Calculations on the vacancy–yttrium complex (VO–YHf) in monoclinic hafnia in #14 (q = -1, 3-fold coordinated O site, host O–Hf bond lengths 2.04–2.14 Å) with r²SCAN (remark: the vacancy's electrons may be shared out unevenly) yield a Bader atomic charge at a single O site (distance to defect centre: 2.9 Å) of -1.32 e, a Bader atomic charge at a single O site (distance to defect centre: 3.1 Å) of -1.31 e, a mean Bader charge per atom for 3 O atoms lying 3.2 Å from the defect center of -1.34 e, a Bader atomic charge at a single O site (distance to defect centre: 3.3 Å) of -1.36 e, a Bader atomic charge at a single O site (distance to defect centre: 3.4 Å) of -1.37 e and a Bader atomic charge at a single Hf site (distance to defect centre: 3.8 Å) of 2.64 e.